Calculated properties

crystal, case, functional, remark, result
InGaZnO₄ with an amorphous structure, "In atom (bonded to 6 O; 3.94 Å from the defect) at interstitial H (charge -1; as H on metal; nearest metals Zn at 1.6 Å, Zn at 1.8 Å, In at 2.7 Å, In at 2.7 Å and Zn at 3.2 Å)", LAK on r2SCAN geometries, "such values missed their lab check, which had only other elements; a learned potential made the glass; usually not the lowest form at this charge; includes a lasting rearrangement of the glass", C_Q (e²qQ/h) of ¹¹⁵In -113 MHz
"methylated a-SiO₂ representing SiOCH, with surface densities of 2.8 nm⁻² for Si-CH₃ and 1.4 nm⁻² for OH", "reaction O-H* + Ru(EtCp)2 → O-Ru(EtCp)* + EtCpH (Ru(EtCp)2 = bis(ethylcyclopentadienyl)ruthenium) at a full inhibitor layer of octylphosphonic acid (bound by OctPO3H2 + OH* → PC8H18O3* + H2O; 0.7 per nm²), at a gas pressure of 10 Pa, in a 1.45 nm² simulation cell", transition-state theory on r2SCAN+rVV10, not checked against measurements; one patch of a glass that a learned potential made; the slab may have a lower form; with estimated vibrations, "base-10 logarithm of the per-site net rate in s⁻¹ at 150 °C, assuming no competing reactions -23.2; base-10 logarithm of the per-site net rate in s⁻¹ at 250 °C, assuming no competing reactions -17.9; base-10 logarithm of the per-site net rate in s⁻¹ at 350 °C, assuming no competing reactions -14.4"
reaction step from MoF₆* and SiH₃* to MoF₅* and SiH₃F* on the Mo(110) facet, -, harmonic transition-state theory on optB88-vdW//rev-vdW-DF2, "the same calculation in rev-vdW-DF2 missed its lab check on barriers; only an estimate, as no saddle converged", "lg(k_rev/s⁻¹) at 300 °C, site-normalised, unit coverages -13.7"
clean (110) surface of tungsten, "surface W atom (bonded to 10 W, and to N of the adsorbate; 0.1 Å above the adsorbate-free surface's top heavy atom; one of 4 alike) beside reacted Ta(NMe2)5 (split into C8H24N4Ta (on W) and C2H6N (on W)), areal coverage of 0.88 per square nanometer", RPBE ΔSCF on r2SCAN+rVV10 geometries, "its lab check passed, but had no case like this; other products may be lower", "W 4f7/2 binding energy (referenced to the Fermi level, calibrated to one measured line) 31.23 eV; W 4f7/2 binding energy shift relative to the substrate peak -0.16 eV"